Simulation summary

r2SCAN run on non-crystalline InGaZnO4, O atom (neighbours Ga at 1.88 Å (which has 4 O), Ga at 1.96 Å (4 O), In at 2.16 Å (6 O), In at 2.44 Å (4 O); 4.36 Å from the defect) at an O vacancy holding one H (charge 0; as H on metal; the missing O was bonded to 1 Ga and 2 Zn; nearest metals Ga at 1.7 Å, Zn at 2.1 Å, In at 2.6 Å, Zn at 3.0 Å and Zn at 3.4 Å) (remark: a learned potential made the glass; this form is never the stable one in HSE06) finished: s-projected atomic spin population (PAW sphere) = 0.009 electrons, p-projected spin density integrated over the atomic PAW sphere = 0.052 electrons